Computed values

| Formula | Symmetry | Theory | Remark | Result | lab value |
|---|---|---|---|---|---|
| cubic TbMg3 | Fm-3m | r2SCAN | 4f moments left out | magnetic moment 0.00 μB/atom | - |
| K6CaTeSe3 | P63mc | r2SCAN+rVV10 | - | ΔE_f -1.44 eV/atom | - |
| hexagonal Sc2HfN | P6_3/mmc | PBEsol | - | phonon contribution to the resistivity at T = 300 K along the best-conducting axis 101.73 μΩ-cm; maximum-to-minimum directional resistivity ratio 1.56; ρ_ph(77 K) from Ziman's resistivity formula 19.54 μΩ-cm; phonon-limited temperature coefficient of resistivity α (300 K) 0.37 % per K; τ_Drude(300 K) 6.8 fs; DFT-PBEsol intraband plasma frequency 2.50 eV | - |
| orthorhombic Li2HgGeSe4 | Pmn2_1 | r2SCAN | - | magnetic moment 0.00 μB/atom | - |
| orthorhombic YVB4 | Cmmm | r2SCAN | - | crystallographic density D_x 5.07 g cm⁻³; energy above the convex hull of competing phases -15 meV atom⁻¹; atomisation energy per atom 6.36 eV/atom; density of states at the Fermi energy 0.18 per eV per atom | - |
| K2Pd(OH)6 | R-3 | an optimally tuned hybrid (PBE-based) | - | tuned fraction of short-range exact exchange 28.0 %; spatial spread of the Wannier orbital on which the hybrid functional is tuned 1.46 Å² | - |
| hexagonal KSr2Cu2I2 | P-6m2 | r2SCAN | - | crystallographic density D_x 4.33 g cm⁻³; energy above the convex hull of competing phases 31 meV atom⁻¹; atomisation energy per atom 3.04 eV/atom; density of states at the Fermi energy 0.30 per eV per atom | - |
| cubic Mg3P2 (magnesium phosphide) | Ia-3 | r2SCAN | - | ΔE_f -0.82 eV/atom | formation enthalpy -464.6 kJ/mol (298 K, relative to white phosphorus) |